Calculated properties

At the HSE06 on r²SCAN geometries level, an O atom (bonded to 2 In and 1 Ga at 1.93 to 2.14 Å) in amorphous In-Ga-Zn oxide (In:Ga:Zn = 2:2:1) (defect-free, quenched sample 4) (remark: such values missed their lab check; a learned potential made the glass) shows a ¹⁷O quadrupole coupling C_Q (eQV_zz/h) of 5.31 MHz.